First-principles data

Compound	Symmetry	Functional	Remark	Effective mass of electrons [mₑ]
In1 Na1 O2	R-3m	PBEsol+U	-	0.26
Co3 Ge1 Mn3 Si2 Zr3	Imm2	DFT-r2SCAN	doubtful	1.37
Cu1 O2 Rb5 Te1	P4/mmm	mBEEF	-	0.69
CsSbS2	R3m	PBEsol+D3(BJ)	-	0.22
Au3 Cl3 Cs3 K1 Rb2	Cm	DFT-PBEsol	-	0.43
Al1 K2 Te4 Tl1	I-42m	HISS	-	0.35
KLi2AsBr6	R-3	DFT-r2SCAN	-	1.03
Cd1 Hg2 Te5 Zn2	R3m	mTASK	-	0.07
Al1 In1 Te2	C2/m	DFT (LDA)	-	0.33
Al1 Ga1 In4 N6	Pm	vdW-DF-C09	doubtful: the gap is so narrow that the bands may be inverted	0.05
Br1 Cl2 Cs1	R-3m	vdW-DF2	-	1.09
HgBe4SSe4	R3m	DFT (LDA)	-	0.22
Ag2 Cd1 Se4 Si1	Pmn2_1	MS-PBEl	-	0.12
La2InS4Cl	C2/m	r2SCAN+D3(BJ)-ATM	-	0.28
As4 Be1 Cd1 Ge2	I-4	rev-vdW-DF2	doubtful	0.04
Ag2 Se1 Si1 Te2	Cmc2_1	DFT-r2SCAN	-	0.13
PTaO4	Cm	DFT-r2SCAN	doubtful	0.70
Bi1 Sc1 Se3	P2_1/m	DFT-r2SCAN	-	0.66
Lu1 Rb1 Te2	R-3m	LMBJ	-	0.53
Al1 Ga2 N4 Sc1	I-4	TASK	-	0.47
LiTaN2	I-42d	DFT-r2SCAN	-	0.50
Nb1 Ni1 O6 V1	P1	DFT-r2SCAN	doubtful	2.42
Ag1 C1 N1	P6mm	PBEsol+D3(BJ)	-	0.26
Ba1 H1 P1	R3m	GLLB-SC	-	0.48
Mg1 O3 Pd1	R-3	DFT-HSE06	-	1.67
CaB2ZrO6	R-3c	WC	-	1.90
Ca1 Cl2 Cs2 I2	I4/mmm	WC	-	0.33
CsMgSb	P4/nmm	DFT (LDA)	-	0.25
In1 Li1 S1 Se1	I2_12_12_1	optB88-vdW	-	0.25
Ca1 Mg1 O8 S2	R-3	r2SCAN+D3(BJ)	-	1.60
Al1 Ga1 In2 S4	P1	DFT-r2SCAN	-	0.30
Cu1 S3 Sn1 Y1	P2_1/m	DFT-HSE06	-	0.78